{"compound": "bare NiAl(110) surface", "system": "surface Ni atom (bonded to 6 Al and 4 Ni, and to C of the adsorbate; level with the adsorbate-free surface's top heavy atom; one of 2 alike) beside intact adsorbed Mo(CO)6, θ = 1.08 nm⁻²", "method": "PBEsol ΔSCF on r²SCAN+rVV10 geometries", "remark": "its lab check passed, but had no case like this; at best metastable, as a reacted form is lower", "core-level Ni 2p3/2 binding energy (from the Fermi level, calibrated to one measured line) [eV]": 853.53, "core-level Ni 2p3/2 binding-energy shift (relative to the substrate's own line) [eV]": 0.66}
{"compound": "bare NiSi(010), in the setting Pnma, whose b is the shortest axis", "system": "surface Ni atom (bonded to 4 Si, and to C of the adsorbate; 0.3 Å above the adsorbate-free surface's top heavy atom) beside reacted Ni(CO)4 (split into C3NiO3 (on Ni and Si) and CO (on Ni)), coverage 0.89 per nm²", "method": "RPBE ΔSCF on r²SCAN+rVV10 geometries", "remark": "its lab check passed, but had no case like this; the thin slab distorts; the surface is metastable, as it has a lower form; its calibration, in a metal, may not carry over; other products may be lower", "core-level Ni 2p3/2 binding energy (from the Fermi level, calibrated to one measured line) [eV]": 853.62}